Calculations on an In atom (bonded to 6 O; 3.13 Å from the defect) at interstitial H (charge -1; as H on metal; nearest metals Zn at 1.6 Å, In at 2.1 Å, In at 2.9 Å, In at 3.0 Å and In at 3.1 Å) in amorphous In-Ga-Zn-O (In:Ga:Zn = 4:2:3) with HSE06 on r²SCAN geometries (remark: such values missed their lab check, which had only other elements; a learned potential made the glass; usually not the lowest form at this charge) yield a quadrupole coupling C_Q of ¹¹⁵In of 148 MHz.
With LAK on r²SCAN geometries, we obtain for an In atom (bonded to 6 O; 2.66 Å from the defect) at interstitial H (charge -1; as a hydroxyl; nearest metals In at 2.6 Å, In at 2.7 Å, In at 2.7 Å, In at 2.8 Å and In at 2.9 Å) in amorphous In2O3 (a-In2O3) (remark: such values missed their lab check, which had only other elements; a learned potential made the glass; it may ionize in a larger cell; metals trap two of the electrons, and in HSE06 such forms are almost never as stable as charge +1) a quadrupole coupling C_Q of ¹¹⁵In of 219 MHz.